Computed values

a learned potential, on a structure that the potential relaxed and DFT didn't gives Cu12Ca3AgO16 (space group No. 202) a volume by a learned potential, on a structure that it relaxed and DFT didn't of 10.55 Å³ per atom, a formation energy by a learned potential, on a structure that it relaxed and DFT didn't of -1.160 eV per atom and an energy above rivals by a learned potential, on a structure that it relaxed and DFT didn't of 51 meV per atom.